First-principles data

| compound | theory | remark | energy of adsorption (negative = exothermic) [eV] | formation energy w.r.t. Mo(s) + HBr(g) + H₂O(g) + H₂(g) [eV] |
|---|---|---|---|---|
| MoOBr adsorbed on the Mo/N-terminated (001) surface of β-Mo₂N | RPBE//rev-vdW-DF2 | the same calculation in rev-vdW-DF2 missed its lab check | -4.47 | -1.79 |